DFT results

β-cristobalite SiO2 [I-42d], Ir substituting for Si, 1 in 16
functional: BLYP
total spin magnetic moment of the cell: 2.999 Bohr magnetons
maximum local spin moment: 1.780 Bohr magnetons

Cd2OS [Cmc2_1], neutral vacancy on the O sublattice, 32-atom host supercell, chemical potentials taken from the elemental phases
functional: SCAN+rVV10
remark: doubtful: it includes the strain energy of another functional's geometry
defect formation enthalpy ΔH_f: 2.9 eV

Ta3Nb5N8 [P-6m2], Ta-site Mo (site 1 of 2), Mo doping level: 16.7%
functional: DFT-PBEsol
electronic density of states near the Fermi level (within about 0.4 eV): 0.233 states/eV per atom

Ba2Au3Zn4Sn [C222], Zn-site Cd (site 2 of 3), substitution level 1/12
functional: DFT (r2SCAN)
cell length a: 6.557 Å
cell length b: 6.577 Å
c-axis lattice parameter: 10.90 Å
average distance from the dopant site to its 4 nearest neighbors: 2.788 Å
change in average atomic volume: 1.177 %